DFT results

Q: What does PBEsol give for Al3GaO6 in R-3 (under biaxial strain of +1% in the (0001) plane)?
A: The a-axis lattice constant is 4.879 Å, the unit-cell edge length c is 26.14 Å, the crystallographic density Dx is 4.561 g/cm3, the average distance from each atom to its closest neighbor is 1.880 Å, the distance from aluminum to the closest atom in its first coordination shell is 1.863 Å and the longest Al–X distance (X = first-shell neighbor) is 2.000 Å.

Q: What does r2SCAN give for Pb2ZrSnO6 in P4mm?
A: The a-axis lattice constant is 4.133 Å, the unit-cell edge length c is 8.314 Å, the crystallographic density Dx is 8.422 g/cm3 and the average distance from each atom to its closest neighbor is 2.148 Å.